Simulation summary

Crystal	Space group	Case	Method	Remark	ΔE_overall per atom removed [eV]
α-AlF3(11-20)	-	reaction Al* + 3 F* + HBr(g) → Al vacancy + AlF2Br(g) + HF(g) at a top Al atom (originally bonded to 5 F), in-plane supercell area: 1.39 nm2	r²SCAN+rVV10	this method missed its lab check on which materials etch	4.50
bulk solid phase of LaCl3	P63/m	etch reaction LaCl3(s) + 3 NH3(g) → La(NH2)3(g) + 3 HCl(g)	HSE06-D3(BJ)//r²SCAN+rVV10	only r2SCAN+rVV10 has a lab check's verdict	8.22
clean Cu2O(111) slab	-	reaction Cu* + HCl(g) + PMe3(g) → Cu vacancy holding 1 H + CuCl(PMe3)(g) at a top Cu atom (originally bonded to 1 O), in-plane supercell area: 1.24 nm2	RPBE//r²SCAN+rVV10	not checked against measurements; its electronic state is in doubt	-1.40
β-ZrF4(100) with one ZrF4 adunit	-	reaction Zr* + 4 F* + 4 SiI4(g) → ZrI4(g) + 4 SiFI3(g) at the added Zr atom (originally bonded to 6 F), in-plane supercell area: 1.54 nm2	rev-vdW-DF2//r²SCAN+rVV10	r2SCAN+rVV10 missed its lab check on which materials etch	0.65
fluorinated rutile SnO2(110) surface with F coverage of 9.3 nm⁻²	-	reaction Sn* + 4 F* + 3 CH3SH(g) → Sn vacancy + SnF(SCH3)3(g) + 3 HF(g) at a top Sn atom (originally bonded to 5 O and 1 F), in-plane supercell area: 1.29 nm2	r²SCAN+rVV10	this method missed its lab check on which materials etch; sensitive to the slab's thickness	5.38
fluorinated monoclinic ZrO2(-111), with 18.0 F per nm²	-	reaction Zr* + 4 F* + PMe3(g) → Zr vacancy + ZrF4(PMe3)(g) at a top Zr atom (originally bonded to 6 F; already out on the surface, 6.4 Å from its lattice site), in a rebuilt form of the surface, 1.33 nm² cell	ωB97M-V//r²SCAN+rVV10	not checked against measurements; the surface has many rebuilt forms, and lower ones may exist; the surface is metastable, as it has a lower form	1.67
MgCl2(10-14)	-	reaction Mg* + 2 Cl* + 2 PF3(g) → Mg vacancy + MgCl2(PF3)2(g) at a top Mg atom (originally bonded to 5 Cl), in-plane supercell area: 1.56 nm2	RPBE//r²SCAN+rVV10	not checked against measurements	1.86
bulk solid phase of CaF2	Fm-3m	etch reaction CaF2(s) + CO(g) → CaF2(CO)(g)	HSE06-D3(BJ)//r²SCAN+rVV10	only r2SCAN+rVV10 has a lab check's verdict	4.23